Simulation summary

crystal; case; functional; remark; min. Si-N bond distance [angstrom]; maximum bond distance r_max(Si–N) [angstrom]; interatomic distance of the Si-O bond (substrate to adsorbate) [angstrom]
non-crystalline Si₃N₄ functionalized with NH₂ at 4.3 groups/nm² and NH at 4.3 groups/nm²; "surface Si atom (bonded to 3 N, and to O of the adsorbate; 2.3 Å below the adsorbate-free surface's top heavy atom) beside reacted RuCpEt(CO)2 (inserted into a surface Si-N bond), areal coverage of 0.86 per square nanometer"; r²SCAN+rVV10; "one small patch, and a learned potential made the glass; the surface is metastable, as it has a lower form; other products may be lower"; 1.68; 1.71; 1.69